Computed values

- MoSSe bilayer undergoing AbA BcB → AbA CaC interlayer sliding, layers S-Mo-Se (lower) and Se-Mo-S (upper) counted from the bottom, at +4% biaxial strain, sites lettered from the bottom, anions in capitals: r2SCAN+rVV10 (remark: this method missed its lab check) width of a shear domain wall (Frenkel-Kontorova model) 3.65 nm
- α-In2Se3-type AlInSe2Te monolayer, atomic planes Se/Al/Te/In/Se from bottom to top, the polar form is the one with its fourfold metal below, in a form with sixfold metals and the middle anion off-centre, on the polar form's lattice: LDA (remark: not checked against measurements; rough, as the gap is nearly or fully closed; the gap closes away from the polar form, so it's sensitive to the k-mesh; the polar form is unstable) energy relative to the polar form -150.07 meV per 5-atom cell
- hydroxylated wurtzite ZnO(0001) (5.6 bridging OH/nm²), surface O atom (bonded to H and 2 Zn; accepting an H bond from O; 0.1 Å above the adsorbate-free surface's top heavy atom; one of 2 alike) beside intact adsorbed HfCp(NMe2)3, coverage 0.92 per nm²: r2SCAN ΔSCF on r2SCAN+rVV10 geometries (remark: its lab check passed, but had no case like this; the slab has an unscreened polarization field; partly dissociated, with a bond stretched by over 18%; the slab's own field lowers the top's lines by roughly 0.2 eV against the substrate's; a bond of the surface opens; less sure, as electrons probably drifted into a level that the hole pulls down) core-level O 1s binding energy (from the vacuum level of the adsorbate-free surface, calibrated to one measured line) 534.39 eV, core-level O 1s binding-energy shift (relative to the substrate's own line) 1.12 eV
- Ti2CN [I41/amd], interstitial Sb diffusion, an ordered alloy: RPBE on r2SCAN geometries (remark: not checked against measurements) migration barrier (within the (001) plane) 3.88 eV, upper bound on the migration barrier (in all three dimensions) 3.88 eV, solution energy at the highest saddle (against bulk Sb) 15.27 eV, energy of the true interstitial above the lowest form, where it takes a host atom's site 2.90 eV, migration barrier as a true interstitial, never resting on a host atom's site 1.01 eV
- reaction Ir(C2H4)2(Cp)* → Ir(C2H4)2* + (Cp)* on Ir(211) precovered with 7.7 CO per nm², 1.82 nm² cell: r2SCAN+rVV10//rev-vdW-DF2 (remark: the same calculation in rev-vdW-DF2 missed its lab check on clean surfaces' barriers; the barrier may be too high, as the path starts above the reactants' lowest state; the clean surface was searched harder than the layer; DFT didn't follow the whole path; it binds differently on the clean surface) energy of the transition state less that on the clean surface, both relative to the gas 5.56 eV
- a 3-atom Zn cluster on TiN(111), with a full layer of NH in the places of the next N, lowest form found, unreacted with the surface: RPBE (remark: the same calculation in r2SCAN+rVV10 missed its lab check; an idealized termination) binding energy per atom against isolated adatoms (positive if bound) 0.04 eV, energy per atom relative to the bulk metal 0.70 eV, binding energy per atom against free atoms (positive if bound) 0.04 eV
- amorphous Ga-Zn-O with Ga:Zn = 5:1, O atom (of a hydroxyl; neighbours Ga at 1.99 Å (which has 5 O), Zn at 2.09 Å (5 O); H at 0.974 Å; 0.97 Å from the defect) at interstitial H (charge -1; as a hydroxyl; nearest metals Ga at 2.5 Å, Ga at 2.5 Å, Ga at 2.5 Å, Zn at 2.6 Å and Ga at 3.2 Å): LAK on r2SCAN geometries (remark: such values missed their lab check; a learned potential made the glass; metals trap two of the electrons) quadrupole coupling C_Q of ¹⁷O -6.18 MHz, field-gradient asymmetry η 0.66
- α-cristobalite SiO2(101) surface with 4.9 single silanol groups per nm², band of the Si-O stretch of OH bonded to Si (mixed with the motion of the slab's own bonds; bend of OH bonded to Si; 2 modes per cell) at the reacting site before the step O-SiMe3* + MgCp2 → O-Mg(C5H5)* + Si(C5H5)Me3 (earlier: SiMe3(NMe2) binds at O-H and loses NMe2 as HNMe2), 1.6 nm² cell: r2SCAN+rVV10 (remark: such values missed their lab check in r2SCAN+rVV10) harmonic wavenumber of the band's lowest mode 952 cm-1, harmonic wavenumber of the band's highest mode 979 cm-1